DFT results

spinel CoNi2S4 (space group Fd-3m), +2.4% biaxial strain in the (001) plane, other dimensions held / r2SCAN / average DOS within approximately ±0.4 eV of the Fermi level: 0.540 states/eV per atom / strain-induced change in total energy: 15.34 meV atom⁻¹ / mean in-plane stress (negative in compression): 6.608 GPa